Simulation summary

| formula | system | method | remark | result |
|---|---|---|---|---|
| reduced-density amorphous InGaZnO₄ (ρ = 5.24 g cm⁻³) | In atom (bonded to 4 O; 3.96 Å from the defect) at an O vacancy (charge +2; the missing O was bonded to 1 In, 1 Ga and 1 Zn; nearest metals Zn at 1.8 Å, In at 2.3 Å, Ga at 2.5 Å, Ga at 3.5 Å and In at 4.0 Å) | HSE06 on r2SCAN geometries | such values missed their lab check, which had only other elements; a learned potential made the glass; includes a lasting rearrangement of the glass | indium-115 quadrupolar coupling C_Q -157 MHz |
| amorphous ternary oxide containing indium and zinc in a mole ratio of 5 to 1 | In atom (bonded to 6 O; 2.76 Å from the defect) at interstitial H (charge -1; as a hydroxyl; nearest metals In at 2.4 Å, In at 2.7 Å, In at 2.8 Å, In at 2.8 Å and Zn at 3.2 Å) | HSE06 on r2SCAN geometries | such values missed their lab check, which had only other elements; a learned potential made the glass; it may ionize in a larger cell; metals trap two of the electrons, and in HSE06 such forms are almost never as stable as charge +1; includes a lasting rearrangement of the glass | indium-115 quadrupolar coupling C_Q 295 MHz |
| amorphous In-Zn oxide (In:Zn = 2:1) | In atom (bonded to 6 O; 3.45 Å from the defect) at an O vacancy holding two H (charge 0; as two H on metals; the missing O was bonded to 1 In and 2 Zn; nearest metals Zn at 2.0 Å, In at 2.1 Å, Zn at 2.3 Å, In at 3.4 Å and In at 3.4 Å) | HSE06 on r2SCAN geometries | such values missed their lab check, which had only other elements; a learned potential made the glass | indium-115 quadrupolar coupling C_Q -207 MHz |
| amorphous In-Ga oxide (In:Ga = 1:2) | In atom (bonded to 7 O; to 6 O without the defect; 2.62 Å from the defect) at interstitial H (charge -1; as a hydroxyl; nearest metals Ga at 2.4 Å, In at 2.6 Å, Ga at 2.7 Å, Ga at 2.8 Å and Ga at 3.1 Å) | LAK on r2SCAN geometries | such values missed their lab check, which had only other elements; a learned potential made the glass; metals trap two of the electrons, and in HSE06 such forms are almost never as stable as charge +1; includes a lasting rearrangement of the glass | indium-115 quadrupolar coupling C_Q -119 MHz |
| amorphous 1:1:4 indium-gallium-zinc oxide | In atom (bonded to 5 O at 2.06 to 2.24 Å), pristine, quenched model 5 | r2SCAN with semicore states | such values missed their lab check, which had only other elements; a learned potential made the glass | indium-115 quadrupolar coupling C_Q -208 MHz |
| amorphous 5:1:6 indium-gallium-zinc oxide | In atom (bonded to 4 O; to 5 O without the defect; 2.40 Å from the defect) at an O vacancy (charge +2; the missing O was bonded to 2 In and 1 Ga; nearest metals Ga at 1.8 Å, In at 2.4 Å, In at 2.6 Å, Zn at 3.2 Å and In at 3.5 Å) | LAK on r2SCAN geometries | such values missed their lab check, which had only other elements; a learned potential made the glass | indium-115 quadrupolar coupling C_Q -216 MHz |
| a-In₂O₃ | In atom (bonded to 6 O; 2.73 Å from the defect) at interstitial H (charge -1; as a hydroxyl; nearest metals In at 2.5 Å, In at 2.6 Å, In at 2.7 Å, In at 2.9 Å and In at 3.0 Å) | HSE06 on r2SCAN geometries | such values missed their lab check, which had only other elements; a learned potential made the glass; it may ionize in a larger cell; metals trap two of the electrons, and in HSE06 such forms are almost never as stable as charge +1 | indium-115 quadrupolar coupling C_Q -168 MHz |
| amorphous ternary oxide containing indium and gallium in a mole ratio of 1 to 5 | In atom (bonded to 4 O at 2.02 to 2.08 Å), pristine, quenched model 8 | LAK on r2SCAN geometries | such values missed their lab check, which had only other elements; a learned potential made the glass | indium-115 quadrupolar coupling C_Q 228 MHz |
| amorphous 3:1:1 indium-gallium-zinc oxide | In atom (bonded to 6 O; 3.64 Å from the defect) at an O vacancy holding two H (charge +2; as one H on metal and a hydroxyl; the missing O was bonded to 2 In and 1 Ga; nearest metals Ga at 1.7 Å, In at 2.3 Å, In at 2.9 Å, In at 3.3 Å and Zn at 3.4 Å) | HSE06 on r2SCAN geometries | such values missed their lab check, which had only other elements; a learned potential made the glass; includes a lasting rearrangement of the glass | indium-115 quadrupolar coupling C_Q 87 MHz |
| amorphous 2:1:3 indium-gallium-zinc oxide | In atom (bonded to 6 O; 3.62 Å from the defect) at interstitial H (charge -1; as a hydroxyl; nearest metals In at 2.3 Å, In at 2.5 Å, Zn at 2.5 Å, Zn at 2.6 Å and Zn at 2.7 Å) | r2SCAN | such values missed their lab check, which had only other elements; a learned potential made the glass; metals trap two of the electrons, and in HSE06 such forms are almost never as stable as charge +1 | indium-115 quadrupolar coupling C_Q 177 MHz; electric-field-gradient (EFG) asymmetry η 0.88 |
| amorphous 4:1:1 indium-gallium-zinc oxide | In atom (bonded to 5 O and 1 H; to 6 O without the defect; 2.19 Å from the defect) at an O vacancy holding one H (charge +1; as H on metal; the missing O was bonded to 3 In; nearest metals In at 2.1 Å, In at 2.3 Å, In at 2.5 Å, In at 3.1 Å and In at 3.2 Å) | LAK on r2SCAN geometries | such values missed their lab check, which had only other elements; a learned potential made the glass | indium-115 quadrupolar coupling C_Q -388 MHz |
| amorphous ternary oxide containing indium and gallium in a mole ratio of 2 to 1 | In atom (bonded to 6 O; 3.40 Å from the defect) at interstitial H (charge +1; as a hydroxyl; nearest metals In at 2.5 Å, Ga at 2.6 Å, In at 2.6 Å, Ga at 2.8 Å and In at 2.8 Å) | LAK on r2SCAN geometries | such values missed their lab check, which had only other elements; a learned potential made the glass | indium-115 quadrupolar coupling C_Q -196 MHz |